| formula | symmetry | system | theory | remark | result |
|---|---|---|---|---|---|
| Lu2WO6 | P2_12_12_1, orthorhombic | temperature: 300 | Boltzmann equation in the hybrid HSE06 | - | mean lattice thermal conductivity at 300 K by the Boltzmann equation in HSE06 2.81 W/(m K); lattice thermal conductivity in its worst direction at 300 K by the Boltzmann equation in HSE06 2.64 W/(m K); ratio of the best direction's lattice thermal conductivity to the worst's at 300 K by the Boltzmann equation in HSE06 1.11; mean width of the phonons, as a share of their frequency, at 300 K by the Boltzmann equation in HSE06 2.66 %; share of the lattice thermal conductivity that is tunnelling between modes at 300 K by the Boltzmann equation in HSE06 15.06 % |
| In2SnTe | I-42d, tetragonal | temperature: 300 | Boltzmann equation in the hybrid HSE06 | k-mesh untested | mean lattice thermal conductivity at 300 K by the Boltzmann equation in HSE06 4.03 W/(m K); lattice thermal conductivity in its worst direction at 300 K by the Boltzmann equation in HSE06 3.78 W/(m K); ratio of the best direction's lattice thermal conductivity to the worst's at 300 K by the Boltzmann equation in HSE06 1.10 |
| Ca4PdO6 | R-3c | temperature: 300 | Boltzmann equation in the hybrid HSE06 | - | mean lattice thermal conductivity at 300 K by the Boltzmann equation in HSE06 3.79 W/(m K); lattice thermal conductivity in its worst direction at 300 K by the Boltzmann equation in HSE06 3.17 W/(m K); ratio of the best direction's lattice thermal conductivity to the worst's at 300 K by the Boltzmann equation in HSE06 1.58; mean width of the phonons, as a share of their frequency, at 300 K by the Boltzmann equation in HSE06 2.23 %; share of the lattice thermal conductivity that is tunnelling between modes at 300 K by the Boltzmann equation in HSE06 15.48 % |
| Ga4GeSb2Te | I-42m, tetragonal | temperature: 300 | Boltzmann equation in the hybrid HSE06 | - | mean lattice thermal conductivity at 300 K by the Boltzmann equation in HSE06 13.02 W/(m K); lattice thermal conductivity in its worst direction at 300 K by the Boltzmann equation in HSE06 12.07 W/(m K); ratio of the best direction's lattice thermal conductivity to the worst's at 300 K by the Boltzmann equation in HSE06 1.12; mean width of the phonons, as a share of their frequency, at 300 K by the Boltzmann equation in HSE06 0.73 %; share of the lattice thermal conductivity that is tunnelling between modes at 300 K by the Boltzmann equation in HSE06 0.69 % |
| Ca4Al2Si2O11 | Cc, monoclinic | temperature: 300 | Boltzmann equation in the hybrid HSE06 | - | mean lattice thermal conductivity at 300 K by the Boltzmann equation in HSE06 2.31 W/(m K); lattice thermal conductivity in its worst direction at 300 K by the Boltzmann equation in HSE06 2.04 W/(m K); ratio of the best direction's lattice thermal conductivity to the worst's at 300 K by the Boltzmann equation in HSE06 1.25; mean width of the phonons, as a share of their frequency, in HSE06 at 300 K 4.0 %; share of the lattice thermal conductivity that is tunnelling between modes at 300 K by the Boltzmann equation in HSE06 49.40 % |
| orthorhombic lanthanum scandate | Pnma, orthorhombic | temperature: 300 | Boltzmann equation in the hybrid HSE06 | - | mean lattice thermal conductivity at 300 K by the Boltzmann equation in HSE06 5.16 W/(m K); lattice thermal conductivity in HSE06 at 300 K in the worst direction 4.60 W/(m K); ratio of the best direction's lattice thermal conductivity to the worst's at 300 K by the Boltzmann equation in HSE06 1.21; mean width of the phonons, as a share of their frequency, at 300 K by the Boltzmann equation in HSE06 2.70 %; share of the lattice thermal conductivity that is tunnelling between modes at 300 K by the Boltzmann equation in HSE06 8.47 % |
| CuZn3InS5 | P1, triclinic | temperature: 300 | Boltzmann equation in the hybrid HSE06 | - | mean lattice thermal conductivity at 300 K by the Boltzmann equation in HSE06 11.51 W/(m K); lattice thermal conductivity in its worst direction at 300 K by the Boltzmann equation in HSE06 10.79 W/(m K); ratio of the best direction's lattice thermal conductivity to the worst's at 300 K by the Boltzmann equation in HSE06 1.16; mean width of the phonons, as a share of their frequency, at 300 K by the Boltzmann equation in HSE06 2.34 %; share of the lattice thermal conductivity that is tunnelling between modes at 300 K by the Boltzmann equation in HSE06 1.94 % |
| Cs2Zn3SnP4 | Cm, monoclinic | temperature: 300 | Boltzmann equation in the hybrid HSE06 | - | mean lattice thermal conductivity at 300 K by the Boltzmann equation in HSE06 1.66 W/(m K); lattice thermal conductivity in its worst direction at 300 K by the Boltzmann equation in HSE06 0.89 W/(m K); ratio of the best direction's lattice thermal conductivity to the worst's at 300 K by the Boltzmann equation in HSE06 2.73; mean width of the phonons, as a share of their frequency, at 300 K by the Boltzmann equation in HSE06 2.70 %; share of the lattice thermal conductivity that is tunnelling between modes at 300 K by the Boltzmann equation in HSE06 7.00 % |